At the DFT-r2SCAN level, Ba2SrGa3 (space group P-1) shows a Sr–neighbour distance averaged over the 6 closest atoms of 3.360 Å.